WMo (Cmme, #67), under biaxial strain of +1% in the (010) plane / MACE-MPA-0 (machine-learned potential) / min. optical phonon freq. at Γ (imag. as negative): 95.53 1/cm
InBPAs (R3m) / LDA / min. optical phonon freq. at Γ (imag. as negative): 72.86 1/cm